Calculated properties

[MGGAC] cubic MnZrF6: total magnetic moment per atom = 0.63 Bohr magnetons per atom
[LDA] HgMnSeTe [P3m1] (remark: not the ground state): total magnetic moment per atom = 1.23 Bohr magnetons per atom
[r2SCAN+rVV10+SOC] TiWS2Te2 [P-6m2, hexagonal]: total magnetic moment per atom = 0.02 Bohr magnetons per atom
[PBEsol] V2TiO5 [Cmcm, orthorhombic], lattice fixed to that of Al2TiO5: total magnetic moment per atom = 0.50 Bohr magnetons per atom
[mBJ] AgMn2TlTe4 [I-42m, tetragonal]: total magnetic moment per atom = 0.00 Bohr magnetons per atom
[PBEsol] ZrRuSn [P-62m, hexagonal], lattice fixed to that of ZrRuAl: total magnetic moment per atom = 0.03 Bohr magnetons per atom
[HSE06] MnAlPb [I4mm, tetragonal] (remark: doubtful: it relaxed to a cell whose proportions differ from the given one's by over 8%): total magnetic moment per atom = 1.38 Bohr magnetons per atom
[LDA] MnO2 [Pnnm]: total magnetic moment per atom = 0.00 Bohr magnetons per atom
[PBEsol] TiAu2 [I4/mmm]: total magnetic moment per atom = 0.09 Bohr magnetons per atom
[vdW-DF2] La6MnZnN2 [I4/mmm], +1.2% biaxial strain in the (110) plane: total magnetic moment per atom = 0.34 Bohr magnetons per atom
[BEEF-vdW] AuCrO2 [R-3m] (remark: not the ground state): total magnetic moment per atom = 0.75 Bohr magnetons per atom
[AM05] MgZn5Y4Mn2 [I4mm]: total magnetic moment per atom = 0.55 Bohr magnetons per atom